## a shorted capacitor of tetragonal (P4mm) BaTiO3 (001) between Pt(001) electrodes, 17 cation planes thick, ending in BaO, fcc Pt strained to fit the film, abrupt single-domain model, with Pb in place of all the outermost cations at its top interface, polarized away from the top interface, planes counted from the interface that the polarization points away from
r²SCAN+rVV10 results
remark: not checked against measurements
DOS(EF) of cation plane 1: 0.072 per eV per cation
DOS(EF) of cation plane 2: 0.045 per eV per cation
DOS(EF) of cation plane 3: 0.0015 per eV per cation
DOS(EF) of cation plane 4: 0.0022 per eV per cation
DOS(EF) of cation plane 5: 3.4e-05 per eV per cation
DOS(EF) of cation plane 6: 0.00015 per eV per cation

## SiO2 film on (1-100)-oriented 4H-SiC, Si atom (bonded to 4 O at 1.58 to 1.81 Å; 3.9 Å from the defect's centre; 3.0 Å into the amorphous SiO2 from the interface) at an O vacancy (charge +1; spin moment 1 μB; 4.6 Å into the amorphous SiO2 from the interface) in a stack
HSE06 ΔSCF results
remark: atoms' shifts narrowly missed their lab check; one small model of the interface; the mean of any spin-split line; atoms move off their sites; the frozen core made Si's shifts 12% too large in test molecules; includes this model's interface dipole; not converged with the cell's size
shift in the silicon 2p core-electron binding energy from its mean inside the pristine 4H-SiC: 3.56 eV

## gaseous YCp2(SiH3), name: bis(cyclopentadienyl)(silyl)yttrium
binary-encounter-Bethe (BEB) theory on G0W0 levels//ωB97X-D3(BJ) results
remark: not checked against measurements
total electron-impact ionization cross section Q_ion(50 eV): 33.0 Å²
total electron-impact ionization cross section Q_ion(70 eV): 34.0 Å²
total electron-impact ionization cross section Q_ion(100 eV): 32.3 Å²
total electron-impact ionization cross section Q_ion(200 eV): 24.9 Å²
total electron-impact ionization cross section Q_ion(500 eV): 14.3 Å²
total electron-impact ionization cross section Q_ion(1000 eV): 8.60 Å²

## the reaction HfCp2Cl* → HfCpCl* + (Cp)* on Hf/N-terminated HfN(100)
r²SCAN+rVV10//rev-vdW-DF2 results
remark: this method puts whole depositions too far uphill
ΔEr (each adsorbed species calculated separately): -0.43 eV

## α-cristobalite SiO2 (101) with silanol number αOH = 4.9 nm⁻² (single silanols), Si atom (in C6H15O6Si; bonded to 3 O, and to O of the surface) of the adsorbed product of the step O-Si(OEt)3* + O3 → O-Si(OEt)2(OCHMe-OOOH)* (earlier: Si(OEt)4 binds at O-H and loses OEt as EtOH), at a coverage of 0.61/nm²
r²SCAN+rVV10 results
remark: the product may have lower forms
minimum Si–O bond length: 1.62 Å
largest bonded Si–O distance: 1.64 Å
Si–O(surf) bond length: 1.61 Å
height above the topmost non-hydrogen atom of the adsorbate-free surface: 1.2 Å

## EtSH adsorbed on Si(100)-(2×1), with one Br on each dimer atom, undissociated, 0.85 molecules/nm²
r²SCAN+rVV10 results
E_def(surface): 0.00 eV
E_def(adsorbate): 0.00 eV
interaction energy between the distorted adsorbate and distorted surface: -0.31 eV
non-local dispersion part of the adsorption energy: -0.18 eV

## BF3 adsorbed on fluorinated bixbyite In2O3(111) with 3.4 bridging F per nm², undissociated, 0.56 molecules/nm²
ωB97M-V//r²SCAN+rVV10 results
remark: not checked against measurements
E_slab+ads − E_slab − E_ads,free: -1.84 eV

## CuAu-I ordered GaInAs2 (P-4m2), vacant indium site neighboring tin incorporated on the indium sublattice, atomically ordered alloy, global-minimum geometry for each charge state q
DD-r²SCAN results
remark: not checked against measurements
ΔV_rel (q = -2, EF = EV): -25.2 Å^3
relaxation volume in charge state -2 with the Fermi level at the conduction band minimum: -57.1 Å^3
rate of change of the formation energy with equibiaxial tensile strain in (001), charge -2, Fermi level at the top of the valence band: 193 meV/%
strain coefficient of the formation energy (tension positive) for uniaxial loading along [100] of the tetragonal cell with free lateral relaxation, most negative or least positive over orientations, charge -2, Fermi level at EV: 94 meV/%
maximum strain derivative of the defect formation energy over orientations, uniaxial tension along [100] of the tetragonal cell, charge state -2, Fermi level at the VBM: 96 meV/%

## Ag_2/1T-SnS2 (monolayer), prior to any reaction with the substrate
rev-vdW-DF2 results
remark: the same calculation in r2SCAN+rVV10 missed its lab check
E(heaped or upright) − E(flat-lying): 0.33 eV

## amorphous As2Se3, reaction Se-Se + HCl → Se-Cl + H-Se of one molecule with one Se-Se bond, at one 2.35 Å bond picked as typical, with the attacked Se bonded to 1 Se and 1 As, and the leaving Se to 1 Se and 1 As at an angle of 103° to the bond
r²SCAN+rVV10 results
remark: this method missed its lab check on reaction energies; a learned potential made the glass
ΔEr with respect to the isolated gas molecule and the empty glass host (exothermic if < 0): 1.05 eV

## adsorbed N(CH3)3 on Al-terminated Ni2Al3(10-11)
rev-vdW-DF2 results
zero-point energy change on adsorption (ΔZPE): 0.07 eV
net adsorbate charge (Bader partitioning of the electron density): -0.15 e
change in work function due to adsorption of one adsorbate per 1.21 nm²: -0.88 eV
highest harmonic wavenumber of the adsorbate: 3026 cm-1

## amorphous Al2O3 with 7.2 F per nm², C atom (bonded to 3 H and Si; C-Si 1.85 Å) of intact adsorbed SiMe2(NMe2)2, coverage 0.90 per nm²
r²SCAN ΔSCF on r²SCAN+rVV10 geometries results
remark: not checked against measurements; one small patch, and a learned potential made the glass; the surface is metastable, as it has a lower form
C 1s BE shift referenced to C attached to 3 H and one Si in BDMADMS vapor: 1.62 eV
initial-state C 1s binding-energy shift vs. C bound to 3 H and Si in gas-phase bis(dimethylamino)dimethylsilane: 2.36 eV
core-hole screening component of the C 1s XPS chemical shift (relative to C with 3 H and one Si as bonded neighbors in SiMe2(NMe2)2 vapor): -0.74 eV

## RhAl (Pm-3m), dissolved Pd, rich limits set by the pure elements or spontaneous vacancies, ignoring other compounds
RPBE on r²SCAN geometries results
remark: the same calculation in r2SCAN missed its lab check; may not be converged with the cell's size; this route is in doubt
Rh-rich equilibrium activation enthalpy of diffusion via V_Al, with its most stable site as the zero of energy: 2.97 eV
activation energy for Al-vacancy-mediated diffusion at equilibrium under Al-rich conditions, referenced to the most stable site: 7.10 eV

## near-interface Ge dangling-bond defect backed by one Ge and two Si at SiO2 on relaxed Si0.5Ge0.5(001), 0.5 Å into the Si0.5Ge0.5 from interface 2, total charge 0, reaction: Ge• + HCl → Ge-Cl + H
HSE06 + transition-state theory with a kT/h prefactor results
remark: one path at one site in one model; a route with other bond changes is lower; the released atom ends up bonded, not free; not checked against measurements
common logarithm of the forward rate coefficient in s⁻¹, with zero-point correction, at 125 °C: 6.7
common logarithm of the forward rate coefficient in s⁻¹, with zero-point correction, at 400 °C: 9.5
log10(k_reverse [s⁻¹]) at 125 °C, incl. ZPE: -0.9
log10(k_reverse [s⁻¹]) at 400 °C, incl. ZPE: 5.0

## bare θ-TaN(0001), ending in Ta, C atom (in C3H7O; bonded to 3 H and C; one of 2 alike) of reacted iPrOH (split into C3H7O (on Ta) and H (on Ta)), coverage 1.12 per nm²
RPBE ΔSCF on r²SCAN+rVV10 geometries results
remark: its lab check passed, but had no case like this; the surface is metastable, as it has a lower form; other products may be lower
EB(C 1s) (EF = 0, calibrated to one experimental line): 284.86 eV

## Zn atom inserted into amorphous Ta40W35Si25, relaxed from the largest voids, site-averaged
RPBE on r²SCAN geometries results
remark: the same calculation in r2SCAN missed its lab check; a learned potential made the glass; other atoms move most in some hops; some hops don't start from their lowest state; the glass settled further at some sites; single hops understate the barrier to diffusion
minimum single-hop barrier: 1.15 eV
dissolution energy at the saddle point of the lowest-barrier hop, relative to bulk Zn: 2.06 eV